CY3 in R-3m, rhombohedral by SG4 → atomic volume 24.7 A^3/atom